Simulation summary

We ran r2SCAN meta-GGA on interstitial Co in amorphous GeSe2 (charge +2, mean over cells' lowest sites) (remark: a learned potential made the glass; the guest binds to a flaw of the glass in some cells) and found that its Bader charge of Co is 0.79 e and its total spin magnetic moment is 3 Bohr magnetons.

When a free-standing 0.75 nm thick (110) film of CoSi2 in Fm-3m (4 atomic layers, with 5 O atoms/nm² adsorbed in an ordered layer on the top face) is calculated with r2SCAN meta-GGA (remark: this method missed its lab check on elements' work functions), the WF (avg. of top and bottom faces) is 5.24 eV.

We ran r²SCAN + T-matrix and Boltzmann transport on a substitutional Ca atom (Ca_C) in diamond (carbon) (charge -1, 1 unpaired electron, no free-carrier scattering, 1e20 defects/cm³, 300 K, relaxation-time approximation) (remark: this method missed its lab check on dopants that give free carriers; leaves out scattering by the defect's spin or reorientation) and found that its phonon frequency at 50% cumulative lattice thermal conductivity is 10 THz and its phonon mean free path at 50% cumulative thermal conductivity is 140 nm.

We ran r²SCAN-D4//ωB97X-D3(BJ) on the gas-phase dissociative ionization e⁻ + AlH2(NEtMe2) → AlH(NEtMe2)⁺ + H + 2 e⁻ (remark: not checked against measurements) and found that its thermodynamic threshold (T = 0 K) is 8.60 eV.

We ran transition-state theory on r²SCAN-D4//PBE0-D3(BJ) on the gas-phase reaction Ir(MeCp)(CO)2 + NH3 → Ir(NH2)(CO)2 + MeCpH (remark: not checked against measurements; the saddle lies below the separated products; the barrier from the reactants' complex may be much higher) and found that its log10 of the effective first-order rate constant in s⁻¹ for 100 Pa of coreactant at 200 °C is -8.1, its log10 of the effective first-order rate constant in s⁻¹ for 100 Pa of coreactant at 300 °C is -6.4 and its log10 of the effective first-order rate constant in s⁻¹ for 100 Pa of coreactant at 400 °C is -5.1.

When the gas-phase reaction Te(OEt)2 + NH3 → Te(NH2)(OEt) + EtOH is calculated with transition-state theory on CCSD(T)//PBE0-D3(BJ) (remark: not checked against measurements; the barrier from the reactants' complex may be much higher), the log10 of the effective first-order rate constant in s⁻¹ for 100 Pa of coreactant at 200 °C is -6.4, the log10 of the effective first-order rate constant in s⁻¹ for 100 Pa of coreactant at 300 °C is -4.8 and the log10 of the effective first-order rate constant in s⁻¹ for 100 Pa of coreactant at 400 °C is -3.7.

We ran ωB97M-V//ωB97X-D3(BJ) on the gas-phase dissociative ionization e⁻ + GaMe3(PH3) → GaMe3⁺ + PH3 + 2 e⁻ (remark: not checked against measurements) and found that its thermodynamic threshold (T = 0 K) is 8.83 eV.

When a substitutional Se atom (Se_Si) in c-silicon (charge +1, 1 unpaired electron, no free-carrier scattering, 1e20 defects/cm³) is calculated with r²SCAN + T-matrix and Boltzmann transport (remark: this method missed its lab check on dopants that give free carriers; leaves out scattering by the defect's spin or reorientation), the relative reduction in κ_ph (300 K) is 56 % and the defect-induced thermal resistivity at room temperature is 7.8 m K/kW.

We ran a collision-limit estimate on PBE0-D3(BJ) on the gas-phase reaction [ZnH(SH)]2 → 2 ZnH(SH) (remark: not checked against measurements) and found that its upper-bound log10 k(p→∞) at 200 °C, with k in s⁻¹ is 8.0, its upper-bound log10 k(p→∞) at 300 °C, with k in s⁻¹ is 9.6 and its upper-bound log10 k(p→∞) at 400 °C, with k in s⁻¹ is 10.8.

When W replacing Zr (W_Zr) in monoclinic zirconium oxide (net spin 1 μB at charge +1 and 2 μB at charge 0) is calculated with r2SCAN meta-GGA (remark: the host also self-traps holes; such values missed their lab check), the luminescence band width at 0 K for capture of a hole by the defect with charge 0 is 0.52 eV.

We ran r2SCAN meta-GGA on an O atom (bonded to 2 In and 1 Zn; 3.00 Å from the defect) at interstitial H (charge -1; as H on metal; nearest metals In at 1.7 Å, Zn at 3.0 Å, Ga at 3.2 Å, Zn at 3.4 Å and Zn at 3.5 Å) in InGaZnO4 (amorphous, quench rate = 270 K/ps) (remark: not checked against measurements; a learned potential made the glass; usually not the lowest form at this charge; without the cell's charged background, about 0.2 eV higher per unit of positive charge; with the core hole its sign may differ) and found that its O 1s binding energy shift without final-state effects, relative to the O average in the defect-free film is 0.10 eV and its initial-state O 1s core-level shift (CLS) from the same atom's binding energy in the pristine structure is -0.16 eV.

When single Al atom on unsupported 1H-phase MoS2 monolayer with one Mo atom removed is calculated with HSE06+rVV10 on r²SCAN+rVV10 geometries (remark: the same calculation in r2SCAN+rVV10 missed its lab check), the binding energy at the global-minimum site with respect to the free atom, positive if bound is 8.74 eV and the energy of the lowest-energy site referenced to the adatom on the pristine sheet is -7.06 eV.

When gaseous S2Cl2 (name: disulfur dichloride) is calculated with r²SCAN-D4//ωB97X-D3(BJ) (remark: not checked against measurements), the EA (vertical) is 0.65 eV and the vertical electron detachment energy of the anion is 3.24 eV.

When nitrogen substituting for oxygen in amorphous indium gallium zinc oxide (In:Ga:Zn = 1:2:1) (at an O site originally bonded to Zn at 1.87 Å, Zn at 1.91 Å, In at 1.99 Å) is calculated with HISS (remark: a learned potential made the glass; not checked against measurements, and a related check on crystals missed; a single hole may be bound too weakly; one site in one model; includes a lasting rearrangement of the glass), the (0/+) defect level below the bottom of the conduction band is 1.66 eV, the (-/0) defect level below the bottom of the conduction band is 0.85 eV, the (0/+) defect level above the top of the valence band is 2.16 eV and the (-/0) defect level above the top of the valence band is 2.97 eV.

When one chlorine atom incorporated in gamma-phase TiAl at the aluminum lattice site 5.5 Å below the (110) surface terminated by aluminum (indices of the four-atom cell) is calculated with rev-vdW-DF2, the height of the chlorine atom over the uppermost atoms of the pristine surface is -5.49 Å, the Cl offset from the lattice site is 0.74 Å, the shortest Cl–Ti distance is 2.44 Å, the shortest Cl–Al distance is 2.96 Å, the Bader charge on Cl is -0.99 e and the largest atomic displacement in the host lattice is 0.13 Å.

When a surface Al atom (bonded to 3 O, and to F of the adsorbate; 0.2 Å above the adsorbate-free surface's top heavy atom) beside intact adsorbed SF6 on bare (0001) surface of α-Al2O3 (coverage 0.73 per nm²) is calculated with PBEsol ΔSCF on r²SCAN+rVV10 geometries (remark: its lab check passed, but had no case like this; its calibration, in a metal, may not carry over), the BE(Al 2p3/2) relative to E_vac of the surface prior to adsorption (single-line experimental calibration) is 78.91 eV.

When tetraisopropoxohafnium adsorbed on non-crystalline Ta2O5 with 4.7 surface OH groups per square nanometer (1.27 nm² cell, gas at 10 Pa) is calculated with transition-state theory on ωB97M-V//r²SCAN+rVV10 (remark: not checked against measurements; one patch of a glass that a learned potential made; the adsorbed molecule has a nearly broken bond; the slab has a lower form), the log10(θ) at adsorption-desorption equilibrium for the intact molecule, 250 °C, reactions ignored is 0.0.

When Mg replacing Ga (Mg_Ga) in gallium antimonide-I is calculated with r²SCAN+rVV10, the Q_Bader(Mg), q = -1 is 1.54 e.

We ran r²SCAN+rVV10 on the reaction Sr* + 2 F* + CH4(g) → Sr vacancy + SrF(CH3)(g) + HF(g) at a top Sr atom (originally bonded to 7 F) on SrF2(111) (1.29 nm² cell) (remark: this method missed its lab check on which materials etch) and found that its overall reaction energy, normalized per atom removed is 9.60 eV.

We ran r2SCAN meta-GGA on a Ga atom (neighbours O at 1.80, 1.85 and 1.87 Å; nearest metal Zn at 2.79 Å; 1.86 Å from the defect) with the most spin in its sphere at an O vacancy (charge +1; the missing O was bonded to 2 In, 1 Ga and 1 Zn; nearest metals Ga at 1.9 Å, In at 2.1 Å, Zn at 2.5 Å, In at 2.7 Å and Ga at 3.0 Å) in amorphous oxide with a metal composition of In:Ga:Zn = 1:1:2 (remark: not checked against measurements; a learned potential made the glass; this method's Ga and In couplings were 30 to 70% too small in two measured radicals; the isotropic part lacks core polarization; this form is never the stable one in HSE06) and found that its ⁶⁹Ga Fermi-contact hyperfine constant is 1040 MHz, its ⁶⁹Ga hyperfine tensor eigenvalue closest to zero is 991 MHz, its principal ⁶⁹Ga HFCC (middle in magnitude) is 993 MHz and its largest-magnitude ⁶⁹Ga A-tensor principal component is 1135 MHz.

When a regular near-interface Si–Si bond in SiO2/Si(001) model 2 (0.7 Å into the Si from interface 1, at a site bonded to 1 O + 3 Si) is calculated with HSE06 hybrid DFT (remark: one site in one model), the total spin moment in charge state 0 is 0.00 Bohr magnetons and the shortest Si-Si distance across the vacancy in charge state 0 is 2.31 Å.

When the short-circuited Pt/PbTiO3/Pt heterostructure (tetragonal P4mm film, all layers (001)-oriented) (13 cation planes thick, ending in PbO, fcc Pt strained to fit the film, abrupt single-domain model) is calculated with PBEsol on r²SCAN+rVV10 geometries (remark: the same calculation in r2SCAN+rVV10 missed its lab check; includes any change in the interface's bonding), the n-type Schottky barrier for P away from the electrode relative to P toward it is 0.32 eV.

When H segregated at the Σ5 (310)[001] symmetric tilt grain boundary in fcc Rh (one solute atom per 0.91 nm²) is calculated with RPBE (remark: only its sign in r2SCAN was checked against measurements), the Rice-Wang change in work of separation per solute atom, solute at its most stable site on either fracture surface (negative if embrittling) is -0.48 eV.

When the ligand transfer F* + Zn(C2H5)2 → C2H5* + ZnF(C2H5), which hands C2H5 to a top Ga atom (originally bonded to 3 F and 2 O) on fluorinated β-Ga2O3 (010) surface with an F coverage of 11.6 nm⁻² (1.37 nm² cell) is calculated with rev-vdW-DF2//r²SCAN+rVV10 (remark: not checked against measurements; the surface is metastable, as it has a lower form), the ΔE_rxn (separated reactants → adsorbed products, before desorption) is -1.62 eV and the reaction energy from the separated reactants to the separated products, in the surface's lowest form found is -0.53 eV.

We ran HSE06 on r²SCAN geometries on a Zn atom (bonded to 4 O; 2.25 Å from the defect) at interstitial H (charge -1; as a hydroxyl; nearest metals Zn at 2.2 Å, Ga at 2.3 Å, Zn at 2.5 Å, Zn at 2.6 Å and Zn at 2.7 Å) in amorphous Ga-Zn mixed oxide with a molar Ga-to-Zn ratio of 1:5 (remark: such values missed their lab check; a learned potential made the glass; metals trap two of the electrons, and in HSE06 such forms are almost never as stable as charge +1; includes a lasting rearrangement of the glass) and found that its ⁶⁷Zn quadrupole coupling constant (C_Q) is -13.6 MHz.

When interstitial N at the Σ11 (113)[1-10] symmetric tilt grain boundary in fluorite NiSi2 (one solute atom per 0.72 nm²) is calculated with DFT (PBEsol) (remark: not checked against measurements), the Rice-Wang change in work of separation per solute atom, solute left in its as-cleaved position (negative if embrittling) is -0.52 eV.

When N_O-H complex near the a-HfO2/a-InGaZn4O7 interface (6.7 Å into the amorphous InGaZn4O7 from interface 1) is calculated with HSE06 hybrid DFT (remark: one site in one model; a metastable level; the glass itself may hold the carrier; the passivant doesn't stay bonded at the defect; includes a wider rearrangement of the stack; its depth differs with its charge; this method missed its lab check), the defect level (+3/+2) above E_V of a-InGaZn4O7 is 1.50 eV and the defect level (+2/+1) above E_V of a-InGaZn4O7 is 2.07 eV.

When the reaction Mo(CH2CHCH2)Cp(CO)2* → Mo(CH2CHCH2)(CO)2* + (Cp)* on Mo(110) precovered with 2.9 CH2CHCH2 per nm² (1.75 nm² cell) is calculated with rev-vdW-DF2 (remark: this method missed its lab check on clean surfaces' barriers; the layer rearranges into a higher form than its reference, and a lower one may exist; the search may have missed a lower arrangement of the layer; a lower path may have been missed; only an estimate, as no saddle converged; DFT didn't follow the whole path), the E_TS relative to the gas-phase reactant is 0.52 eV.

We ran DD-r²SCAN on Ti on Hf's site in HfZrO4 in Pc (an ordered alloy, in its lowest form at each charge) (remark: not checked against measurements) and found that its defect relaxation volume in charge state -1 at E_F = E_VBM is -0.7 Å3 and its relaxation volume in charge state -1 with the Fermi level at the conduction band minimum is -2.8 Å3.

We ran r²SCAN-D4//ωB97X-D3(BJ) on the reaction CFClBr(g) + e⁻ → CClBr⁺(g) + F(g) + 2e⁻ (remark: not checked against measurements) and found that its thermodynamic threshold (T = 0 K) is 13.13 eV.

We ran PBE0-D3(BJ)//ωB97X-D3(BJ) on gaseous FeBr2(CO) (name: dibromo(carbonyl)iron) (remark: not checked against measurements) and found that its vertical ionization energy is 9.30 eV, its adiabatic ionization energy is 9.14 eV, its EA (adiabatic) is 2.61 eV and its vertical electron detachment energy of the anion is 3.14 eV.

We ran r²SCAN on r²SCAN+rVV10 geometries on the reaction Si-O + NH3 → Si-NH2 + H-O of one molecule with one Si-O bond in borophosphosilicate glass (Si28B6P4O75, B:P:Si = 3:2:14) (at one 1.61 Å bond picked as typical, with the attacked Si bonded to 4 O, and the leaving O to 2 Si at an angle of 139° to the bond) (remark: barely checked against measurements; the glass is a bond-switching model; probably about 0.2 eV too low, to judge by coupled cluster on molecules; a higher saddle may lie on the way) and found that its transition state energy E_TS (referenced to the free gas and pristine glass) is 1.81 eV and its transition-state energy above the molecule's lowest state beside the bond is 2.08 eV.